HSE03 run on Ni2AuCu8, (001) film, about 11 Å thick (on the ordered crystal's own axes) finished: density of states within about 0.2 eV of the Fermi level = 0.304 states/eV per atom
PBEsol run on Hf2Ni in I4/mcm finished: density of states within about 0.2 eV of the Fermi level = 1.026 states/eV per atom